{"formula": "anatase TiO2 co-doped with 1 La and 1 Sb on Ti sites per 8 formula units", "case": "minimum-energy configuration among those examined, symmetry P1, at zero applied stress, ideal anatase axes ordered a ≤ b", "xc": "r2SCAN+rVV10", "remark": "not checked against measurements", "a-axis lattice constant [Å]": 3.781, "b-axis length [Å]": 3.861, "lattice constant c [Å]": 10.433, "V/Z [Å^3]": 38.07, "largest deviation of α, β or γ from 90° [degrees]": 0.7}
{"formula": "C40 vanadium disilicide", "sg": "P6_222", "xc": "DFT-r2SCAN", "cell parameter a [Å]": 4.5298, "lattice constant c [Å]": 6.3261, "experimental value": "a = 4.571, c = 6.372 Å"}
{"formula": "zincblende AlN with 6.25% Zr and 2.08% charge-compensating vacancies on the cation sublattice", "case": "no applied stress, one SQS realization with cell contents Al44Zr3N48", "xc": "DFT-r2SCAN", "remark": "not checked against measurements", "a-axis lattice constant [Å]": 4.412}
{"formula": "wz-AlN:Zn,W with 25% Zn and 8.33% W as percentages of all cation sites", "case": "no applied stress, one SQS realization with cell contents Al32Zn12W4N48", "xc": "DFT-r2SCAN", "remark": "not checked against measurements", "a-axis lattice constant [Å]": 3.178, "c [Å]": 5.088}
{"formula": "orthorhombic Pca2_1 Hf0.5Zr0.5O2:Ca (3.12% of cation sites) with compensating vacancies on 1.56% and additional uncompensated vacancies on 1.56% of the O sites", "case": "no applied stress, one SQS realization with cell contents Zr16Hf15CaO62", "xc": "DFT-PBEsol", "remark": "not checked against measurements", "a-axis lattice constant [Å]": 5.225, "b-axis lattice constant [Å]": 5.043, "c [Å]": 5.075}
{"formula": "hexagonal molybdenum phosphide", "xc": "DFT-r2SCAN", "cell parameter a [Å]": 3.235, "lattice constant c [Å]": 3.181, "experimental value": "a = 3.23, c = 3.207 Å (WC type, hexagonal)"}
{"formula": "wurtzite-type AlN with gadolinium substituted on 25% of the cation sites", "case": "no applied stress, one SQS realization with cell contents Al36Gd12N48", "xc": "DFT (LDA)", "remark": "not checked against measurements", "a-axis lattice constant [Å]": 3.266, "c [Å]": 5.115}
{"formula": "rutile-structured TiO2 with 2 scandium substituted for titanium and 1 missing oxygen atom per 8 formula units", "case": "lowest arrangement found, (110) film clamped to the lattice of RuO2, space group Imm2, the ideal rutile cell's axes a ≤ b", "xc": "DFT (LDA)", "remark": "not checked against measurements; for one orientation of the dopants", "a-axis lattice constant [Å]": 4.524, "b-axis length [Å]": 4.524, "lattice constant c [Å]": 3.079, "V/Z [Å^3]": 31.37, "largest deviation of α, β or γ from 90° [degrees]": 5.5}